Simulation summary

[PBEsol] MnTl₂SiTe₄ (I4̄2m): volume = 29.3 Å³/atom